Calculated properties

* surface-hydroxylated m-ZrO2(-111) (4.5 OH_br/nm²), surface Zr atom (bonded to 6 O, and to N of the adsorbate; 1.5 Å below the adsorbate-free surface's top heavy atom; one of 2 alike) beside the adsorbed product of the step O-H* + Zr(NMe2)4 → O-Zr(NMe2)3* + HNMe2, coverage 0.75 per nm²: r2SCAN ΔSCF on r2SCAN+rVV10 geometries (remark: its lab check passed, but had no case like this; its calibration, in a metal, may not carry over; the product may have lower forms; less sure for a transition metal in a compound) Zr 3d5/2 binding energy (referenced to the vacuum level of the adsorbate-free surface, calibrated to one measured line) 186.02 eV
* hydroxylated m-HfO2(-111) with terminal and bridging OH coverages of 2.3 and 2.3 nm⁻², Zr atom (bonded to 3 N and 5 C) of intact adsorbed ZrCp(NMe2)3, coverage 0.76 per nm²: HSE06 ΔSCF on r2SCAN+rVV10 geometries (remark: its lab check passed, but had no case like this; its calibration, in a metal, may not carry over; less sure for a transition metal in a compound) Zr 3d5/2 binding energy (referenced to the vacuum level of the adsorbate-free surface, calibrated to one measured line) 186.13 eV
* clean (010)-oriented NiSi surface (Pnma convention, b shorter than a and c), Zr atom (bonded to 4 Cl, and to 2 Si and 3 Ni of the surface) of intact adsorbed ZrCl4, coverage 0.89 per nm²: PBEsol ΔSCF on r2SCAN+rVV10 geometries (remark: its lab check passed, but had no case like this; the thin slab distorts; the surface is metastable, as it has a lower form; its calibration, in a metal, may not carry over; a bond of the surface opens; less sure for a transition metal in a compound) Zr 3d5/2 core-level binding energy relative to E_F (calibrated against one experimental peak) 180.54 eV
* silicon (100) surface in the 2×1 reconstruction with one hydrogen atom bonded to each dimer atom, Zr atom (in Cl3Zr; bonded to 3 Cl, and to Si of the surface) of the adsorbed product of the step Si-H* + ZrCl4 → Si-ZrCl3* + HCl, coverage 0.85 per nm²: r2SCAN ΔSCF on r2SCAN+rVV10 geometries (remark: its lab check passed, but had no case like this; its calibration, in a metal, may not carry over; the product may have lower forms; less sure, as electrons probably drifted into a level that the hole pulls down; less sure for a transition metal in a compound) Zr 3d5/2 binding energy (referenced to the vacuum level of the adsorbate-free surface, calibrated to one measured line) 186.32 eV
* (101) surface of α-cristobalite SiO2 with a single-silanol density of 4.9 nm⁻², Zr atom (in C8H26N4Zr; bonded to 4 N, and to 2 O of the surface) of reacted Zr(NMe2)4 (turned into C8H26N4Zr (with H2 from the slab, on O)), coverage 0.61 per nm²: r2SCAN ΔSCF on r2SCAN+rVV10 geometries (remark: its lab check passed, but had no case like this; its calibration, in a metal, may not carry over; other products may be lower; less sure for a transition metal in a compound) Zr 3d5/2 binding energy (referenced to the vacuum level of the adsorbate-free surface, calibrated to one measured line) 186.94 eV
* bare (110)-oriented molybdenum surface, Zr atom (bonded to 3 N and 5 C) of intact adsorbed ZrCp(NMe2)3, coverage 0.89 per nm²: PBEsol ΔSCF on r2SCAN+rVV10 geometries (remark: its lab check passed, but had no case like this; its calibration, in a metal, may not carry over; less sure for a transition metal in a compound) Zr 3d5/2 core-level binding energy relative to E_F (calibrated against one experimental peak) 180.15 eV